DFT results

[r2SCAN meta-GGA] Tc2H [P-3m1]: PDOS(EF) of technetium 4d orbitals per eV per atom of Tc = 0.72, PDOS(EF) of hydrogen 1s orbitals per eV per atom of H = 0.017
[r2SCAN meta-GGA] Hf4PtGa [P4/mcc]: D_calc = 13.7 g/cm^3
[r2SCAN meta-GGA] KCuPdS5 [P21/m]: energy above hull (E_hull) = 0.0 meV atom⁻¹, cohesive energy (E_coh) = 3.49 eV atom⁻¹, D_calc = 3.59 g/cm^3
[r2SCAN meta-GGA] Y3As2P [Fddd]: worst-axis ρ0λ = 112 ×10⁻¹⁶ Ω m²
[r2SCAN meta-GGA] Ba2ZnSn3 [Pmm2]: 5p orbital population per Ba atom (occupied states) = 6.0, EF-referenced center of mass of the occupied Ba 5p partial DOS = -14.13 eV, 3d orbital population per Zn atom (occupied states) = 10, EF-referenced center of mass of the occupied Zn 3d partial DOS = -7.83 eV, 5s orbital population per Sn atom (occupied states) = 1.6, EF-referenced center of mass of the occupied Sn 5s partial DOS = -7.72 eV
[r2SCAN meta-GGA] Ca3PtN [Pnma]: closest Ca–N contact distance = 2.41 Å, closest Ca–Pt contact distance = 2.95 Å
[r2SCAN+rVV10] Tl3Nd2ErSe6 [C2/m]: hole effective mass mh* normal to the (001) plane = 0.18 mₑ, mh* (∥ a) = 0.41 mₑ, b-axis hole mass mh,b = 0.41 mₑ
[r2SCAN+U] Cs2Pu(PO4)2 [P-3m1]: closest P–O contact distance = 1.51 Å, closest Pu–O contact distance = 2.23 Å, closest Cs–O contact distance = 2.95 Å